Relaxed structures from a DFT study of interstitial N at the threading edge (a-type) dislocation in GaN (P63mc)

They can include metastable forms and reference structures, such as a clean host or a free molecule. Learned potentials proposed many of the starting structures, and made any amorphous part.

The defect in the dipole's cell (Ga340N341, charge +1), relaxed in r2SCAN:
681
Lattice="27.1075 0 -0.0001 1.6682 27.6389 -0.0003 0 0 10.3674" pbc="T T T"
Ga 19.431 0.189 0.002
Ga 16.035 0.351 0.004
Ga 12.641 0.548 0.003
Ga 9.258 0.706 0
Ga 19.646 11.199 0.002
Ga 16.616 11.346 0.001
Ga 21.191 13.938 0.005
Ga 18.187 14.099 0.006
Ga 15.202 14.303 0.002
Ga 19.749 16.829 0.017
Ga 16.78 17.063 0.012
Ga 13.779 17.254 0.005
Ga 10.731 17.379 -0.001
Ga 18.45 19.805 0.023
Ga 15.422 19.986 0.013
Ga 12.331 20.115 0.004
Ga 20.597 22.434 0.016
Ga 17.335 22.645 0.009
Ga 14.077 22.808 0.004
Ga 10.839 22.899 0
Ga 22.766 25.035 0.009
Ga 19.286 25.22 0.007
Ga 15.891 25.424 0.007
Ga 12.547 25.58 0.002
N 22.34 21.393 0.142
Ga 21.34 19.485 0.161
N 21.16 8.39 1.947
N 24.294 8.408 1.944
N 18.037 8.46 1.948
N 27.407 8.521 1.941
N 14.95 8.608 1.946
N 3.339 8.736 1.933
N 11.938 8.821 1.932
N 6.168 9.144 1.888
N 9.123 9.203 1.881
N 19.651 11.214 1.943
N 22.711 11.172 1.938
N 25.764 11.254 1.934
N 16.624 11.367 1.944
N 1.662 11.459 1.931
N 13.632 11.568 1.938
N 4.594 11.773 1.917
N 10.698 11.84 1.918
N 7.638 11.928 1.912
N 21.194 13.958 1.937
N 24.221 13.978 1.926
N 18.198 14.121 1.945
N 27.21 14.183 1.926
N 15.215 14.328 1.944
N 3.066 14.46 1.925
N 12.237 14.542 1.935
N 6.104 14.63 1.925
N 9.187 14.654 1.928
N 22.707 16.681 1.914
N 19.749 16.855 1.949
N 25.672 16.885 1.913
N 1.524 17.172 1.925
N 4.562 17.348 1.93
N 13.787 17.274 1.946
N 7.646 17.419 1.934
N 10.735 17.393 1.939
N 24.106 19.527 1.871
N 27.008 19.877 1.917
N 2.954 20.055 1.93
N 12.326 20.123 1.949
N 6.067 20.154 1.938
N 9.203 20.176 1.943
N 24.901 22.448 1.915
N 20.365 22.551 1.929
N 28.192 22.671 1.936
N 4.352 22.823 1.945
N 7.6 22.899 1.95
N 19.432 0.154 1.972
N 22.78 0.15 1.967
N 16.042 0.314 1.969
N 26.187 0.306 1.96
N 2.494 0.497 1.96
N 12.645 0.515 1.967
N 5.896 0.672 1.967
N 9.258 0.684 1.97
N 17.808 2.931 1.964
N 21.119 2.874 1.961
N 24.436 2.911 1.96
N 0.702 3.049 1.959
N 14.449 3.083 1.964
N 4.121 3.246 1.964
N 11.043 3.286 1.967
N 7.585 3.456 1.979
N 19.512 5.635 1.956
N 22.762 5.617 1.954
N 16.25 5.728 1.958
N 26.034 5.68 1.954
N 2.252 5.832 1.958
N 12.937 5.896 1.961
N 5.67 6.102 1.97
N 9.523 6.172 1.969
N 16.785 17.085 1.954
N 21.312 19.611 2.02
N 18.416 19.818 1.961
N 15.406 19.999 1.955
N 17.295 22.635 1.969
N 14.064 22.801 1.96
N 10.835 22.891 1.955
N 22.761 24.988 1.987
N 19.289 25.183 1.977
N 26.246 25.2 1.96
N 2.553 25.404 1.954
N 15.891 25.397 1.969
N 5.915 25.561 1.957
N 9.234 25.619 1.961
N 12.547 25.56 1.964
Ga 23.544 21.213 2.549
Ga 19.453 2.02 2.592
Ga 22.781 2.014 2.59
Ga 26.152 2.148 2.589
Ga 16.093 2.164 2.593
Ga 2.451 2.335 2.592
Ga 12.703 2.359 2.595
Ga 5.883 2.528 2.596
Ga 9.286 2.544 2.597
Ga 21.132 4.723 2.59
Ga 17.858 4.781 2.59
Ga 24.411 4.757 2.588
Ga 0.624 4.885 2.588
Ga 14.55 4.924 2.59
Ga 4.015 5.079 2.594
Ga 11.164 5.126 2.594
Ga 7.571 5.318 2.633
Ga 19.576 7.478 2.592
Ga 22.734 7.459 2.59
Ga 25.89 7.519 2.589
Ga 16.439 7.569 2.592
Ga 1.906 7.655 2.589
Ga 13.348 7.72 2.592
Ga 4.938 7.866 2.591
Ga 10.35 7.927 2.589
Ga 21.17 10.223 2.592
Ga 24.262 10.241 2.589
Ga 18.092 10.297 2.594
Ga 27.331 10.357 2.586
Ga 15.059 10.451 2.592
Ga 3.235 10.573 2.583
Ga 12.067 10.658 2.586
Ga 6.154 10.939 2.583
Ga 9.15 10.985 2.582
Ga 19.652 13.037 2.596
Ga 22.714 12.991 2.589
Ga 25.772 13.077 2.583
Ga 16.643 13.203 2.595
Ga 1.668 13.293 2.58
Ga 13.656 13.408 2.59
Ga 4.63 13.585 2.583
Ga 10.684 13.646 2.587
Ga 7.651 13.723 2.584
Ga 21.186 15.761 2.595
Ga 24.244 15.783 2.579
Ga 18.198 15.948 2.6
Ga 27.236 16.008 2.577
Ga 15.224 16.166 2.597
Ga 3.094 16.285 2.58
Ga 6.122 16.445 2.584
Ga 12.228 16.365 2.592
Ga 9.184 16.469 2.588
Ga 22.68 18.459 2.584
Ga 19.802 18.679 2.616
Ga 25.659 18.692 2.574
Ga 16.849 18.918 2.608
Ga 1.488 19.003 2.577
Ga 13.828 19.105 2.597
Ga 4.539 19.174 2.582
Ga 7.641 19.244 2.586
Ga 10.75 19.219 2.591
Ga 18.816 21.596 2.614
Ga 26.652 21.675 2.578
Ga 15.622 21.822 2.594
Ga 2.77 21.875 2.576
Ga 5.999 21.982 2.582
Ga 9.215 22.007 2.587
Ga 12.421 21.952 2.591
Ga 20.972 24.258 2.622
Ga 24.584 24.266 2.588
Ga 17.516 24.458 2.597
Ga 28.018 24.493 2.58
Ga 14.172 24.633 2.594
Ga 4.275 24.654 2.583
Ga 7.587 24.734 2.587
Ga 10.874 24.727 2.59
Ga 22.773 26.896 2.594
Ga 19.364 27.043 2.594
Ga 26.191 27.044 2.589
Ga 2.5 27.238 2.588
Ga 15.961 27.235 2.596
Ga 5.896 27.403 2.589
Ga 12.584 27.405 2.593
Ga 9.245 27.465 2.591
Ga 7.663 8.439 2.713
N 21.133 4.735 4.548
N 17.862 4.793 4.549
N 24.409 4.773 4.546
N 0.619 4.907 4.546
N 14.558 4.942 4.55
N 19.579 7.476 4.539
N 22.732 7.46 4.538
N 25.884 7.519 4.534
N 1.891 7.648 4.528
N 16.45 7.563 4.537
N 13.373 7.705 4.53
N 4.91 7.843 4.519
N 10.392 7.897 4.516
N 7.672 8.145 4.507
N 21.169 10.214 4.534
N 24.266 10.232 4.53
N 18.088 10.283 4.536
N 27.34 10.341 4.526
N 15.056 10.431 4.534
N 3.247 10.554 4.522
N 12.063 10.639 4.525
N 6.173 10.893 4.501
N 9.14 10.945 4.498
N 19.643 13.019 4.533
N 22.717 12.978 4.527
N 25.789 13.058 4.52
N 16.631 13.182 4.536
N 1.686 13.275 4.52
N 13.645 13.387 4.532
N 4.649 13.561 4.514
N 10.673 13.625 4.519
N 7.655 13.703 4.512
N 21.18 15.735 4.527
N 24.263 15.755 4.508
N 18.187 15.924 4.54
N 27.247 15.994 4.514
N 15.22 16.149 4.54
N 3.106 16.267 4.519
N 12.221 16.348 4.532
N 6.129 16.431 4.521
N 9.183 16.456 4.525
N 22.72 18.396 4.49
N 19.789 18.63 4.547
N 25.64 18.686 4.495
N 1.479 18.99 4.517
N 13.837 19.094 4.544
N 4.536 19.166 4.526
N 7.641 19.239 4.532
N 10.752 19.212 4.537
N 23.442 21.275 4.455
N 26.612 21.688 4.537
N 2.755 21.882 4.536
N 5.994 21.988 4.539
N 9.217 22.011 4.544
N 28.008 24.518 4.545
N 4.27 24.675 4.546
N 7.587 24.751 4.549
N 19.453 2.037 4.557
N 22.783 2.033 4.554
N 16.094 2.189 4.555
N 26.153 2.177 4.551
N 2.451 2.368 4.554
N 12.704 2.386 4.559
N 5.885 2.551 4.565
N 9.286 2.564 4.567
N 4.011 5.107 4.556
N 11.171 5.149 4.558
N 7.579 5.328 4.59
N 16.873 18.911 4.552
N 18.899 21.613 4.573
N 15.653 21.823 4.558
N 12.433 21.955 4.55
N 20.973 24.252 4.576
N 24.571 24.295 4.555
N 17.534 24.479 4.567
N 14.181 24.648 4.559
N 10.877 24.741 4.553
N 22.77 26.909 4.566
N 19.365 27.071 4.559
N 26.19 27.073 4.555
N 2.499 27.27 4.55
N 15.965 27.262 4.56
N 5.897 27.429 4.554
N 12.585 27.427 4.56
N 9.247 27.486 4.557
Ga 24.072 19.571 5.118
Ga 24.823 22.441 5.131
Ga 19.432 0.193 5.189
Ga 22.788 0.187 5.182
Ga 26.194 0.344 5.181
Ga 16.029 0.36 5.19
Ga 2.499 0.534 5.181
Ga 12.639 0.549 5.187
Ga 5.898 0.696 5.182
Ga 9.258 0.706 5.184
Ga 21.121 2.899 5.181
Ga 24.441 2.94 5.179
Ga 17.805 2.959 5.183
Ga 0.705 3.082 5.179
Ga 14.446 3.116 5.182
Ga 4.124 3.282 5.179
Ga 11.041 3.321 5.181
Ga 7.586 3.468 5.182
Ga 19.513 5.645 5.179
Ga 22.762 5.629 5.178
Ga 16.253 5.739 5.177
Ga 26.032 5.694 5.175
Ga 2.248 5.847 5.171
Ga 12.943 5.908 5.17
Ga 5.674 6.126 5.167
Ga 9.516 6.207 5.165
Ga 18.037 8.45 5.182
Ga 21.16 8.383 5.181
Ga 24.294 8.402 5.179
Ga 27.406 8.51 5.178
Ga 14.955 8.592 5.181
Ga 3.336 8.716 5.177
Ga 11.949 8.798 5.177
Ga 6.207 9.087 5.158
Ga 9.101 9.149 5.153
Ga 19.645 11.194 5.186
Ga 22.713 11.155 5.182
Ga 25.776 11.234 5.178
Ga 16.615 11.343 5.185
Ga 1.677 11.437 5.174
Ga 13.624 11.544 5.18
Ga 4.619 11.743 5.17
Ga 10.682 11.811 5.173
Ga 7.643 11.902 5.169
Ga 21.189 13.926 5.188
Ga 24.237 13.947 5.178
Ga 18.183 14.09 5.192
Ga 27.23 14.161 5.171
Ga 15.2 14.303 5.186
Ga 3.09 14.436 5.172
Ga 12.221 14.519 5.182
Ga 6.116 14.612 5.173
Ga 9.183 14.637 5.176
Ga 22.724 16.622 5.184
Ga 19.737 16.795 5.209
Ga 25.681 16.868 5.165
Ga 16.776 17.062 5.197
Ga 1.54 17.151 5.169
Ga 4.572 17.333 5.174
Ga 13.777 17.254 5.19
Ga 7.649 17.408 5.178
Ga 10.73 17.379 5.183
Ga 18.446 19.795 5.231
Ga 26.996 19.862 5.159
Ga 2.949 20.046 5.172
Ga 15.417 19.985 5.2
Ga 12.329 20.115 5.189
Ga 6.067 20.15 5.177
Ga 9.203 20.173 5.182
Ga 17.307 22.652 5.212
Ga 28.18 22.686 5.167
Ga 4.35 22.837 5.174
Ga 14.072 22.809 5.192
Ga 7.601 22.909 5.179
Ga 10.838 22.899 5.185
Ga 22.782 25.042 5.201
Ga 26.251 25.234 5.179
Ga 19.261 25.256 5.209
Ga 2.556 25.436 5.177
Ga 15.885 25.428 5.193
Ga 5.918 25.585 5.179
Ga 9.235 25.638 5.183
Ga 12.545 25.581 5.187
Ga 21.338 19.32 5.321
Ga 20.435 22.561 5.323
N 26.184 0.302 7.144
N 2.493 0.496 7.144
N 17.807 2.934 7.148
N 21.12 2.877 7.145
N 24.436 2.912 7.143
N 0.701 3.047 7.143
N 14.447 3.087 7.147
N 4.121 3.245 7.148
N 19.512 5.636 7.14
N 22.762 5.618 7.138
N 16.249 5.73 7.142
N 26.034 5.68 7.138
N 2.252 5.831 7.141
N 12.936 5.898 7.144
N 21.16 8.39 7.131
N 24.294 8.408 7.128
N 18.036 8.461 7.132
N 27.408 8.521 7.124
N 14.95 8.611 7.13
N 3.339 8.735 7.117
N 11.938 8.822 7.116
N 6.168 9.143 7.072
N 9.123 9.204 7.064
N 19.651 11.215 7.127
N 22.711 11.171 7.122
N 25.765 11.251 7.118
N 16.626 11.371 7.129
N 1.662 11.459 7.114
N 13.633 11.569 7.122
N 4.594 11.773 7.101
N 10.699 11.841 7.102
N 7.639 11.928 7.096
N 21.194 13.955 7.12
N 24.224 13.971 7.11
N 18.204 14.131 7.131
N 27.21 14.182 7.109
N 15.218 14.331 7.128
N 3.066 14.461 7.109
N 12.238 14.543 7.119
N 6.104 14.63 7.109
N 9.188 14.655 7.112
N 22.715 16.658 7.102
N 19.769 16.879 7.14
N 25.671 16.882 7.097
N 16.795 17.092 7.137
N 1.525 17.174 7.109
N 4.562 17.349 7.114
N 13.792 17.276 7.13
N 7.647 17.42 7.118
N 10.738 17.393 7.123
N 24.106 19.535 7.054
N 21.399 19.644 7.144
N 27.011 19.877 7.096
N 15.424 20.001 7.14
N 2.954 20.055 7.113
N 12.334 20.122 7.133
N 6.068 20.154 7.121
N 9.206 20.176 7.127
N 24.797 22.418 7.119
N 28.169 22.667 7.124
N 4.346 22.822 7.129
N 14.077 22.798 7.146
N 7.6 22.898 7.134
N 10.839 22.89 7.139
N 26.234 25.186 7.146
N 2.549 25.4 7.138
N 5.913 25.56 7.141
N 9.235 25.618 7.145
N 12.548 25.559 7.148
N 19.431 0.162 7.156
N 22.78 0.153 7.151
N 16.037 0.325 7.153
N 12.645 0.516 7.151
N 5.895 0.671 7.15
N 9.258 0.683 7.153
N 11.042 3.286 7.151
N 7.585 3.456 7.163
N 5.67 6.101 7.154
N 9.522 6.172 7.153
N 18.456 19.832 7.153
N 20.601 22.451 7.165
N 17.331 22.633 7.159
N 22.762 25.005 7.169
N 19.282 25.212 7.166
N 15.893 25.397 7.154
Ga 25.658 18.697 7.727
Ga 23.362 21.181 7.651
Ga 26.607 21.667 7.729
Ga 19.453 2.023 7.776
Ga 22.781 2.014 7.773
Ga 26.151 2.146 7.772
Ga 16.091 2.168 7.778
Ga 2.45 2.334 7.775
Ga 12.702 2.36 7.779
Ga 5.883 2.528 7.78
Ga 9.286 2.544 7.781
Ga 21.132 4.725 7.774
Ga 17.858 4.782 7.774
Ga 24.411 4.758 7.772
Ga 0.624 4.884 7.772
Ga 14.549 4.926 7.774
Ga 4.015 5.078 7.778
Ga 11.164 5.127 7.778
Ga 7.571 5.318 7.816
Ga 19.576 7.479 7.776
Ga 22.734 7.46 7.774
Ga 25.89 7.519 7.773
Ga 16.439 7.571 7.776
Ga 1.906 7.654 7.773
Ga 13.349 7.721 7.775
Ga 4.938 7.866 7.774
Ga 10.35 7.927 7.772
Ga 21.17 10.223 7.777
Ga 24.263 10.24 7.773
Ga 18.092 10.298 7.779
Ga 27.332 10.355 7.77
Ga 15.06 10.454 7.776
Ga 3.236 10.573 7.766
Ga 12.068 10.659 7.769
Ga 6.154 10.939 7.766
Ga 9.151 10.986 7.765
Ga 19.653 13.038 7.781
Ga 22.714 12.99 7.774
Ga 25.775 13.073 7.767
Ga 16.647 13.21 7.779
Ga 1.669 13.293 7.763
Ga 13.659 13.41 7.773
Ga 4.63 13.585 7.766
Ga 10.685 13.647 7.771
Ga 7.652 13.724 7.768
Ga 21.186 15.757 7.782
Ga 24.254 15.772 7.766
Ga 18.212 15.964 7.787
Ga 27.238 16.008 7.755
Ga 15.232 16.171 7.78
Ga 3.095 16.285 7.763
Ga 6.123 16.445 7.768
Ga 12.232 16.366 7.776
Ga 9.186 16.47 7.771
Ga 22.714 18.431 7.756
Ga 19.861 18.721 7.807
Ga 16.879 18.93 7.791
Ga 1.488 19.005 7.757
Ga 13.841 19.108 7.781
Ga 4.54 19.175 7.764
Ga 7.643 19.245 7.769
Ga 10.754 19.22 7.774
Ga 18.926 21.631 7.779
Ga 15.649 21.824 7.781
Ga 2.759 21.874 7.756
Ga 5.996 21.982 7.765
Ga 9.216 22.006 7.771
Ga 12.429 21.952 7.775
Ga 20.957 24.226 7.78
Ga 24.558 24.255 7.759
Ga 17.528 24.462 7.781
Ga 28.01 24.49 7.762
Ga 14.177 24.632 7.778
Ga 4.272 24.652 7.766
Ga 7.587 24.734 7.77
Ga 10.875 24.726 7.774
Ga 22.77 26.897 7.777
Ga 19.36 27.049 7.782
Ga 26.185 27.037 7.768
Ga 2.498 27.235 7.77
Ga 15.962 27.236 7.78
Ga 5.895 27.402 7.772
Ga 12.585 27.405 7.777
Ga 9.245 27.465 7.775
Ga 7.663 8.439 7.896
N 19.453 2.035 9.742
N 22.782 2.033 9.738
N 16.096 2.185 9.741
N 26.152 2.178 9.734
N 2.451 2.368 9.738
N 12.705 2.385 9.743
N 5.885 2.551 9.748
N 21.133 4.735 9.732
N 17.862 4.792 9.733
N 24.409 4.774 9.73
N 0.619 4.908 9.73
N 14.559 4.941 9.734
N 4.011 5.107 9.74
N 11.172 5.149 9.741
N 19.579 7.477 9.723
N 22.732 7.461 9.721
N 25.883 7.52 9.718
N 1.89 7.648 9.712
N 16.451 7.563 9.721
N 13.374 7.705 9.714
N 4.91 7.843 9.703
N 10.392 7.897 9.7
N 7.672 8.145 9.691
N 21.169 10.216 9.718
N 24.265 10.234 9.714
N 18.089 10.285 9.72
N 27.338 10.343 9.71
N 15.057 10.433 9.718
N 3.247 10.554 9.706
N 12.064 10.639 9.709
N 6.173 10.893 9.685
N 9.141 10.945 9.681
N 19.647 13.026 9.718
N 22.716 12.983 9.711
N 25.784 13.064 9.705
N 16.636 13.187 9.72
N 1.688 13.273 9.703
N 13.647 13.388 9.716
N 4.65 13.56 9.698
N 10.674 13.625 9.702
N 7.656 13.703 9.696
N 21.185 15.751 9.711
N 24.253 15.773 9.696
N 18.199 15.937 9.724
N 27.255 15.989 9.694
N 15.223 16.15 9.724
N 3.11 16.266 9.702
N 12.223 16.349 9.716
N 6.131 16.431 9.705
N 9.184 16.456 9.709
N 22.701 18.46 9.678
N 19.83 18.665 9.733
N 25.676 18.677 9.659
N 16.878 18.909 9.734
N 1.49 18.989 9.701
N 13.841 19.094 9.727
N 4.541 19.165 9.709
N 7.643 19.239 9.715
N 10.754 19.212 9.721
N 23.395 21.34 9.651
N 18.907 21.619 9.745
N 26.618 21.675 9.699
N 15.66 21.824 9.743
N 2.758 21.879 9.717
N 5.995 21.988 9.722
N 9.218 22.011 9.727
N 12.435 21.955 9.734
N 24.571 24.286 9.736
N 28.007 24.516 9.729
N 14.183 24.649 9.743
N 4.27 24.674 9.729
N 10.878 24.741 9.736
N 7.588 24.751 9.732
N 26.189 27.076 9.734
N 2.498 27.27 9.734
N 15.966 27.26 9.745
N 5.897 27.429 9.737
N 12.586 27.426 9.743
N 9.247 27.486 9.741
N 9.286 2.564 9.75
N 7.579 5.328 9.774
N 20.977 24.244 9.755
N 17.539 24.479 9.752
N 22.773 26.905 9.753
N 19.369 27.059 9.75
Ga 9.517 6.207 10.349
Ga 6.207 9.087 10.342
Ga 9.101 9.149 10.337
Ga 24.955 22.487 10.349
Ga 28.195 22.687 10.347
Ga 22.787 0.187 10.365
Ga 26.195 0.347 10.364
Ga 2.499 0.534 10.364
Ga 5.898 0.696 10.366
Ga 21.12 2.898 10.365
Ga 24.44 2.94 10.363
Ga 17.806 2.957 10.366
Ga 0.705 3.083 10.362
Ga 14.447 3.114 10.365
Ga 4.124 3.282 10.363
Ga 11.042 3.32 10.364
Ga 7.586 3.468 10.365
Ga 19.513 5.645 10.363
Ga 22.762 5.629 10.362
Ga 16.254 5.739 10.361
Ga 26.032 5.695 10.359
Ga 2.248 5.847 10.354
Ga 12.943 5.908 10.354
Ga 5.674 6.126 10.351
Ga 21.16 8.385 10.365
Ga 24.294 8.403 10.363
Ga 18.038 8.451 10.366
Ga 27.406 8.511 10.361
Ga 14.956 8.592 10.365
Ga 3.336 8.716 10.36
Ga 11.95 8.798 10.361
Ga 22.713 11.159 10.366
Ga 25.774 11.237 10.362
Ga 1.677 11.436 10.357
Ga 13.625 11.544 10.363
Ga 4.62 11.743 10.353
Ga 10.682 11.811 10.356
Ga 7.644 11.902 10.353
Ga 24.232 13.958 10.363
Ga 27.233 14.156 10.356
Ga 3.091 14.435 10.355
Ga 12.222 14.519 10.365
Ga 6.117 14.611 10.357
Ga 9.184 14.637 10.36
Ga 22.713 16.663 10.365
Ga 25.695 16.848 10.353
Ga 1.547 17.148 10.354
Ga 4.575 17.332 10.358
Ga 7.65 17.408 10.361
Ga 24.133 19.45 10.358
Ga 27.019 19.859 10.352
Ga 2.958 20.046 10.357
Ga 6.07 20.15 10.361
Ga 9.205 20.173 10.365
Ga 4.353 22.837 10.357
Ga 7.602 22.91 10.363
Ga 26.26 25.248 10.364
Ga 2.559 25.438 10.362
Ga 5.918 25.585 10.363
Ga 9.236 25.638 10.366
